Calculated properties

HSE06 predicts that BiIn₂Ti₅(100) surface (I4/mmm) (8.4-Å-thick slab) has a WF of 4.13 eV.
HSE06+D3(BJ) gives the neutral Se vacancy (VSe) (site 2 of 5) in Sn₂Ti₂SSe₇ (P1) (36 atoms per supercell) a near-Fermi-level density of states (DOS, window half-width ≈ 0.4 eV) of 0.136 states/eV per atom.
HSE12s gives substitutional Mo on the Al site (MoAl) in MoSi2-type AlAu₂ (1 out of 9) (remark: doubtful) a total magnetic moment per cell of 1.717 Bohr magnetons.
LDA predicts that the neutral Li vacancy (VLi) (next to 4 Ga and 4 Li) in GaRhLi₂ (F-43m) (vs. pure elements, 32 atoms/cell) has an energy of formation of 1.24 eV.
PBEsol gives substitutional Mn on the Cu site (MnCu) in CuIrSr₂O₆ (I4/m) (1 out of 5) (remark: not the ground state) a near-Fermi-level density of states (DOS, window half-width ≈ 0.4 eV) of 0.508 states/eV per atom, a spin polarization around the Fermi energy of 0.90 %, a total magnetic moment per cell of 19.24 Bohr magnetons and a largest atomic spin magnetic moment of 2.691 Bohr magnetons.
HSE06 gives substitutional In on the Au site (InAu) in AgAu₂Sr₅ (Fmmm) (1 out of 8) an energy of substitution of 0.91 eV.
MACE-MPA-0 (machine-learned potential) predicts that Zn₂BaSiGeO₇ (P2₁/m) has a polycrystalline transverse sound velocity of 2.498 km s⁻¹ and a Θ_D (elastic) of 337.8 K.
LDA gives a neutral Mg-on-As antisite in Mg4Rh7As6 (Im-3m) (34-atom cell) a near-Fermi-level density of states (DOS, window half-width ≈ 0.4 eV) of 0.318 states/eV per atom.